Computed values

The (11-20) surface of SnSi3 (P3m1) (4.1 Å film, hydrogen-capped) was studied in LDA, where its ionization potential equals 5.61 eV. Within PBEsol, the (0 1 0) surface of TaNbO5 (Cm, #8) (3.8 Å thick film) is found to have an ionization potential of 6.76 eV. The (11-20) surface of ordered AlAs0.5Sb0.5 (R3m, #160) (8.5 Å thick film) was studied in HSE06@PBE, where its ionization potential equals 5.37 eV. The (11-20) surface of Ga2AlPAs2 (P3m1, #156) (4.0 Å thick film) was studied in HSE06@PBE, where its ionization potential equals 5.87 eV. The (1 0 0) surface of ordered K0.8Na0.2Cl (C2/m, #12) (12.8 Å thick film) was studied in HSE06, where its ionization potential equals 5.79 eV. The (001) surface of Li4NF (I41/a) (4.9 Å film) was studied in PBE, where its ionization potential equals 2.50 eV. A sheet of GaS (R3m) (2 layers) was studied in PBE+D3, where its ionization potential equals 5.79 eV. Experiment gives GaS (P63/mmc) an ionisation energy of 6.5 eV. The (110) surface of Mg2Si (Fm-3m) (8.9 Å film) was studied in RPBE, where its ionization potential equals 3.76 eV.